Simulation summary

Within r2SCAN+D4, AgZn2AlSO3 (Cm, #8) is found to have a theoretical E_gap of 1.02 eV. Within DSH, CsRbLi3Br5 (Cm, #8) is found to have a theoretical E_gap of 7.30 eV. Within r2SCAN, AuPd2 (I4/mmm, #139) is found to have a theoretical E_gap of 0.00 eV. Within DD-RSH-CAM, SrO2 (Cmcm, #63) ((001)-plane biaxial strain: -1%) is found to have a theoretical E_gap of 7.24 eV. rock-salt YSb was studied in AM05, where its theoretical E_gap equals 0.00 eV. Within MS2, LiZrIrSn (F-43m, #216) is found to have a theoretical E_gap of 1.65 eV. Within HSE06, CoTeI (Pmmn, #59) (at 1 GPa) is found to have a theoretical E_gap of 0.00 eV. orthorhombic CsPbBr3 (Pnma, #62) was studied in HISS, where its theoretical E_gap equals 4.00 eV.